Calculated properties

* amorphous indium-zinc oxide (5:1 In:Zn), O atom (bonded to 4 In; 3.09 Å from the defect) at an O vacancy (charge 0; the missing O was bonded to 1 In and 2 Zn; nearest metals Zn at 1.6 Å, Zn at 1.6 Å, In at 1.8 Å, In at 3.1 Å and In at 3.6 Å): DFT-r2SCAN (remark: not checked against measurements; a learned potential made the glass; with the core hole its sign may differ) O 1s BE shift (initial state only) vs. mean O BE of the defect-free film -0.13 eV, O 1s BE shift (initial state only, same atom, defective minus pristine) 0.01 eV
* amorphous gallium-zinc oxide (1:2 Ga:Zn), O atom (neighbours Zn at 1.93 Å (which has 4 O), Zn at 1.97 Å (4 O), Zn at 2.14 Å (5 O), Zn at 2.24 Å (4 O); 2.74 Å from the defect) at interstitial H (charge -1; as H on metal; nearest metals Zn at 1.6 Å, Zn at 1.7 Å, Zn at 2.3 Å, Zn at 2.5 Å and Ga at 2.9 Å): DFT-r2SCAN (remark: not checked against measurements; a learned potential made the glass; usually not the lowest form at this charge; without the cell's charged background, about 0.2 eV higher per unit of positive charge; with the core hole its sign may differ) O 1s BE shift (initial state only) vs. mean O BE of the defect-free film -0.56 eV, O 1s BE shift (initial state only, same atom, defective minus pristine) -0.47 eV
* amorphous Ga-Zn oxide (Ga:Zn = 1:5), O atom (bonded to 1 Ga and 2 Zn; 3.94 Å from the defect) at interstitial H (charge -1; as a hydroxyl; nearest metals Ga at 2.3 Å, Zn at 2.6 Å, Zn at 2.7 Å, Ga at 2.7 Å and Ga at 3.4 Å): DFT-r2SCAN (remark: not checked against measurements; a learned potential made the glass; metals trap two of the electrons, and in HSE06 such forms are almost never as stable as charge +1; without the cell's charged background, about 0.2 eV higher per unit of positive charge; with the core hole its sign may differ) O 1s BE shift (initial state only) vs. mean O BE of the defect-free film -0.53 eV, O 1s BE shift (initial state only, same atom, defective minus pristine) -0.15 eV
* amorphous InGaZnO_x (In/Ga/Zn molar ratio 2/3/1), O atom (bonded to 1 In and 2 Ga; 3.37 Å from the defect) at interstitial H (charge +1; as a hydroxyl; nearest metals Ga at 2.6 Å, Ga at 2.6 Å, In at 2.7 Å, Zn at 2.8 Å and Ga at 2.8 Å): DFT-r2SCAN (remark: not checked against measurements; a learned potential made the glass; includes a lasting rearrangement of the glass; without the cell's charged background, about 0.2 eV higher per unit of positive charge; with the core hole its sign may differ) O 1s BE shift (initial state only) vs. mean O BE of the defect-free film -0.64 eV, O 1s BE shift (initial state only, same atom, defective minus pristine) -0.03 eV
* amorphous In-Ga oxide (In:Ga = 1:5), O atom (bonded to 1 In and 3 Ga; 3.54 Å from the defect) at an O vacancy (charge +2; the missing O was bonded to 3 Ga; nearest metals Ga at 2.0 Å, Ga at 2.0 Å, Ga at 2.3 Å, Ga at 2.8 Å and Ga at 3.0 Å): DFT-r2SCAN (remark: not checked against measurements; a learned potential made the glass; without the cell's charged background, about 0.2 eV higher per unit of positive charge; with the core hole its sign may differ) O 1s BE shift (initial state only) vs. mean O BE of the defect-free film 1.34 eV, O 1s BE shift (initial state only, same atom, defective minus pristine) 0.24 eV
* amorphous indium-gallium oxide (1:2 In:Ga), O atom (bonded to 1 In and 3 Ga; 3.56 Å from the defect) at an O vacancy holding one H (charge -1; as H on metal; the missing O was bonded to 1 In and 2 Ga; nearest metals Ga at 1.7 Å, Ga at 1.9 Å, In at 2.2 Å, In at 3.2 Å and Ga at 3.5 Å): DFT-r2SCAN (remark: not checked against measurements; a learned potential made the glass; the structure isn't a minimum in HSE06; metals trap two of the electrons, and in HSE06 such forms are almost never as stable as charge +1; without the cell's charged background, about 0.2 eV higher per unit of positive charge; with the core hole its sign may differ) O 1s BE shift (initial state only) vs. mean O BE of the defect-free film 0.02 eV, O 1s BE shift (initial state only, same atom, defective minus pristine) 0.15 eV
* amorphous InGaZnO_x (In/Ga/Zn molar ratio 3/2/1), O atom (bonded to 2 In and 2 Ga; 3.28 Å from the defect) at interstitial H (charge -1; as a hydroxyl; nearest metals Ga at 2.5 Å, Ga at 2.6 Å, Ga at 2.6 Å, In at 2.8 Å and In at 2.8 Å): DFT-r2SCAN (remark: not checked against measurements; a learned potential made the glass; it may ionize in a larger cell; metals trap two of the electrons, and in HSE06 such forms are almost never as stable as charge +1; includes a lasting rearrangement of the glass; without the cell's charged background, about 0.2 eV higher per unit of positive charge; with the core hole its sign may differ) O 1s BE shift (initial state only) vs. mean O BE of the defect-free film 0.32 eV, O 1s BE shift (initial state only, same atom, defective minus pristine) -0.28 eV
* amorphous InGaZnO_x (In/Ga/Zn molar ratio 1/4/1), O atom (bonded to 1 In and 2 Ga; 2.40 Å from the defect) at interstitial H (charge -1; as H on metal; nearest metals In at 1.7 Å, Ga at 2.6 Å, In at 2.7 Å, Ga at 2.8 Å and Zn at 2.8 Å): DFT-r2SCAN (remark: not checked against measurements; a learned potential made the glass; usually not the lowest form at this charge; without the cell's charged background, about 0.2 eV higher per unit of positive charge; with the core hole its sign may differ) O 1s BE shift (initial state only) vs. mean O BE of the defect-free film 0.02 eV, O 1s BE shift (initial state only, same atom, defective minus pristine) -0.18 eV
* amorphous Ga-Zn oxide (Ga:Zn = 2:1), O atom (bonded to 2 Ga and 1 Zn; 1.63 Å from the defect) at an O vacancy with one H 3.4 Å away (charge +1; as H on metal; the missing O was bonded to 2 Ga and 1 Zn; the metals nearest to the vacant site are Ga at 1.7 Å, Ga at 2.0 Å, Zn at 2.1 Å, Ga at 3.3 Å and Zn at 3.4 Å): DFT-r2SCAN (remark: not checked against measurements; a learned potential made the glass; without the cell's charged background, about 0.2 eV higher per unit of positive charge; with the core hole its sign may differ) O 1s BE shift (initial state only) vs. mean O BE of the defect-free film 0.37 eV, O 1s BE shift (initial state only, same atom, defective minus pristine) 0.85 eV
* amorphous InGaZnO_x (In/Ga/Zn molar ratio 5/1/6), O atom (bonded to 1 In and 2 Zn; 2.73 Å from the defect) at interstitial H (charge -1; as a hydroxyl; nearest metals Zn at 2.5 Å, Zn at 2.6 Å, Ga at 2.7 Å, In at 2.7 Å and In at 2.8 Å): DFT-r2SCAN (remark: not checked against measurements; a learned potential made the glass; it may ionize in a larger cell; metals trap two of the electrons, and in HSE06 such forms are almost never as stable as charge +1; includes a lasting rearrangement of the glass; without the cell's charged background, about 0.2 eV higher per unit of positive charge; with the core hole its sign may differ) O 1s BE shift (initial state only) vs. mean O BE of the defect-free film -0.21 eV, O 1s BE shift (initial state only, same atom, defective minus pristine) -0.08 eV
* amorphous gallium-zinc oxide (1:1 Ga:Zn), O atom (bonded to 3 Ga; 3.76 Å from the defect) at an O vacancy (charge +2; the missing O was bonded to 1 Ga and 2 Zn; nearest metals Ga at 2.3 Å, Zn at 2.4 Å, Zn at 2.9 Å, Ga at 2.9 Å and Ga at 3.1 Å): DFT-r2SCAN (remark: not checked against measurements; a learned potential made the glass; without the cell's charged background, about 0.2 eV higher per unit of positive charge; with the core hole its sign may differ) O 1s BE shift (initial state only) vs. mean O BE of the defect-free film 0.75 eV, O 1s BE shift (initial state only, same atom, defective minus pristine) 0.13 eV
* amorphous indium-gallium oxide (1:1 In:Ga), O atom (bonded to 3 In and 1 Ga; 2.62 Å from the defect) at interstitial H (charge -1; as H on metal; nearest metals Ga at 1.5 Å, In at 2.0 Å, In at 2.8 Å, Ga at 3.1 Å and In at 3.5 Å): DFT-r2SCAN (remark: not checked against measurements; a learned potential made the glass; usually not the lowest form at this charge; without the cell's charged background, about 0.2 eV higher per unit of positive charge; with the core hole its sign may differ) O 1s BE shift (initial state only) vs. mean O BE of the defect-free film -0.19 eV, O 1s BE shift (initial state only, same atom, defective minus pristine) -0.06 eV
* In₂O₃ in the amorphous phase, O atom (bonded to 4 In; 3.54 Å from the defect) at an O vacancy (charge 0; the missing O was bonded to 3 In; nearest metals In at 1.9 Å, In at 2.0 Å, In at 2.3 Å, In at 2.5 Å and In at 3.4 Å): DFT-r2SCAN (remark: not checked against measurements; a learned potential made the glass; it may ionize in a larger cell; includes a lasting rearrangement of the glass; with the core hole its sign may differ) O 1s BE shift (initial state only) vs. mean O BE of the defect-free film 0.27 eV, O 1s BE shift (initial state only, same atom, defective minus pristine) 0.04 eV
* amorphous InGaZnO_x (In/Ga/Zn molar ratio 2/1/1), O atom (bonded to 4 In; 3.46 Å from the defect) at interstitial H (charge -1; as a hydroxyl; nearest metals In at 2.4 Å, Ga at 2.5 Å, In at 2.8 Å, In at 2.8 Å and In at 3.2 Å): DFT-r2SCAN (remark: not checked against measurements; a learned potential made the glass; it may ionize in a larger cell; metals trap two of the electrons, and in HSE06 such forms are almost never as stable as charge +1; includes a lasting rearrangement of the glass; without the cell's charged background, about 0.2 eV higher per unit of positive charge; with the core hole its sign may differ) O 1s BE shift (initial state only) vs. mean O BE of the defect-free film -0.16 eV, O 1s BE shift (initial state only, same atom, defective minus pristine) 0.06 eV
* amorphous In-Zn oxide (In:Zn = 1:2), O atom (bonded to 2 In and 2 Zn; 2.86 Å from the defect) at an O vacancy holding one H (charge +1; as H on metal; the missing O was bonded to 1 In and 3 Zn; nearest metals Zn at 1.9 Å, Zn at 1.9 Å, In at 2.4 Å, Zn at 2.8 Å and In at 3.0 Å): DFT-r2SCAN (remark: not checked against measurements; a learned potential made the glass; includes a lasting rearrangement of the glass; without the cell's charged background, about 0.2 eV higher per unit of positive charge; with the core hole its sign may differ) O 1s BE shift (initial state only) vs. mean O BE of the defect-free film 0.06 eV, O 1s BE shift (initial state only, same atom, defective minus pristine) -0.31 eV
* amorphous InGaZnO_x (In/Ga/Zn molar ratio 1/2/1), O atom (of a hydroxyl; neighbours Zn at 1.95 Å (which has 4 O), Zn at 1.95 Å (4 O), In at 2.64 Å (4 O); H at 0.979 Å; 0.98 Å from the defect) at interstitial H (charge -1; as a hydroxyl; nearest metals Zn at 2.3 Å, Zn at 2.4 Å, Ga at 2.6 Å, Zn at 2.8 Å and Ga at 3.1 Å): DFT-r2SCAN (remark: not checked against measurements; a learned potential made the glass; metals trap two of the electrons, and in HSE06 such forms are almost never as stable as charge +1; without the cell's charged background, about 0.2 eV higher per unit of positive charge; with the core hole its sign may differ) O 1s BE shift (initial state only) vs. mean O BE of the defect-free film 0.10 eV, O 1s BE shift (initial state only, same atom, defective minus pristine) -0.52 eV
* amorphous indium-zinc oxide (2:1 In:Zn), O atom (bonded to 3 In; to 3 In and 1 Zn without the defect; 3.33 Å from the defect) at interstitial H (charge -1; as H on metal; nearest metals Zn at 1.6 Å, Zn at 2.4 Å, In at 2.7 Å, In at 3.3 Å and In at 3.4 Å): DFT-r2SCAN (remark: not checked against measurements; a learned potential made the glass; usually not the lowest form at this charge; without the cell's charged background, about 0.2 eV higher per unit of positive charge; with the core hole its sign may differ) O 1s BE shift (initial state only) vs. mean O BE of the defect-free film -0.44 eV, O 1s BE shift (initial state only, same atom, defective minus pristine) -0.11 eV
* InGaZnO₄ quenched into the amorphous state at 270 K ps⁻¹, O atom (bonded to 3 In and 1 Ga; 2.93 Å from the defect) at an O vacancy with one H 4.0 Å away (charge -1; as H on metal; the missing O was bonded to 2 In and 1 Ga; the metals nearest to the vacant site are Zn at 1.7 Å, In at 2.0 Å, In at 2.5 Å, Zn at 3.0 Å and Ga at 3.5 Å): DFT-r2SCAN (remark: not checked against measurements; a learned potential made the glass; it may ionize in a larger cell; metals trap two of the electrons, and in HSE06 such forms are almost never as stable as charge +1; without the cell's charged background, about 0.2 eV higher per unit of positive charge; with the core hole its sign may differ) O 1s BE shift (initial state only) vs. mean O BE of the defect-free film 0.22 eV, O 1s BE shift (initial state only, same atom, defective minus pristine) -0.16 eV
* amorphous InGaZnO_x (In/Ga/Zn molar ratio 1/1/2), O atom (bonded to 1 In, 1 Ga and 1 Zn; 3.65 Å from the defect) at an O vacancy (charge +2; the missing O was bonded to 1 Ga and 3 Zn; nearest metals Zn at 2.1 Å, Zn at 2.3 Å, Ga at 2.9 Å, Zn at 2.9 Å and Zn at 3.4 Å): DFT-r2SCAN (remark: not checked against measurements; a learned potential made the glass; without the cell's charged background, about 0.2 eV higher per unit of positive charge; with the core hole its sign may differ) O 1s BE shift (initial state only) vs. mean O BE of the defect-free film -0.42 eV, O 1s BE shift (initial state only, same atom, defective minus pristine) 0.09 eV
* amorphous indium-gallium oxide (3:1 In:Ga), O atom (bonded to 3 In and 1 Ga; 3.12 Å from the defect) at interstitial H (charge +1; as a hydroxyl; nearest metals In at 2.5 Å, In at 2.7 Å, In at 2.9 Å, In at 3.0 Å and In at 3.1 Å): DFT-r2SCAN (remark: not checked against measurements; a learned potential made the glass; without the cell's charged background, about 0.2 eV higher per unit of positive charge; with the core hole its sign may differ) O 1s BE shift (initial state only) vs. mean O BE of the defect-free film 0.54 eV, O 1s BE shift (initial state only, same atom, defective minus pristine) 0.17 eV
* amorphous In-Ga-Zn oxide (In:Ga:Zn = 4:1:1), O atom (bonded to 1 In, 1 Ga and 2 Zn; 2.82 Å from the defect) at an O vacancy with one H 3.6 Å away (charge -1; as H on metal; the missing O was bonded to 2 In, 1 Ga and 1 Zn; the metals nearest to the vacant site are Zn at 1.8 Å, In at 1.8 Å, Zn at 2.5 Å, In at 2.7 Å and In at 3.5 Å): DFT-r2SCAN (remark: not checked against measurements; a learned potential made the glass; it may ionize in a larger cell; metals trap two of the electrons, and in HSE06 such forms are almost never as stable as charge +1; without the cell's charged background, about 0.2 eV higher per unit of positive charge; with the core hole its sign may differ) O 1s BE shift (initial state only) vs. mean O BE of the defect-free film -0.16 eV, O 1s BE shift (initial state only, same atom, defective minus pristine) -0.04 eV
* amorphous In-Zn oxide (In:Zn = 1:1), O atom (bonded to 1 In and 2 Zn; 3.44 Å from the defect) at an O vacancy (charge 0; the missing O was bonded to 1 In and 3 Zn; nearest metals In at 1.5 Å, Zn at 1.9 Å, Zn at 2.2 Å, Zn at 2.9 Å and Zn at 3.3 Å): DFT-r2SCAN (remark: not checked against measurements; a learned potential made the glass; with the core hole its sign may differ) O 1s BE shift (initial state only) vs. mean O BE of the defect-free film -0.51 eV, O 1s BE shift (initial state only, same atom, defective minus pristine) -0.04 eV
* amorphous InGaZnO_x (In/Ga/Zn molar ratio 10/1/1), O atom (bonded to 4 In; 3.33 Å from the defect) at an O vacancy holding one H (charge +1; as H on metal; the missing O was bonded to 3 In and 1 Ga; nearest metals Ga at 1.8 Å, In at 2.2 Å, In at 2.5 Å, In at 2.8 Å and In at 3.6 Å): DFT-r2SCAN (remark: not checked against measurements; a learned potential made the glass; the structure isn't a minimum in HSE06; without the cell's charged background, about 0.2 eV higher per unit of positive charge; with the core hole its sign may differ) O 1s BE shift (initial state only) vs. mean O BE of the defect-free film 0.03 eV, O 1s BE shift (initial state only, same atom, defective minus pristine) 0.07 eV
* amorphous InGaZnO_x (In/Ga/Zn molar ratio 5/1/3), O atom (bonded to 2 In and 2 Zn; 3.61 Å from the defect) at interstitial H (charge -1; as a hydroxyl; nearest metals Zn at 2.3 Å, Zn at 2.4 Å, In at 2.5 Å, Zn at 2.7 Å and Ga at 2.8 Å): DFT-r2SCAN (remark: not checked against measurements; a learned potential made the glass; the structure isn't a minimum in HSE06; it may ionize in a larger cell; metals trap two of the electrons, and in HSE06 such forms are almost never as stable as charge +1; includes a lasting rearrangement of the glass; without the cell's charged background, about 0.2 eV higher per unit of positive charge; with the core hole its sign may differ) O 1s BE shift (initial state only) vs. mean O BE of the defect-free film -0.24 eV, O 1s BE shift (initial state only, same atom, defective minus pristine) -0.15 eV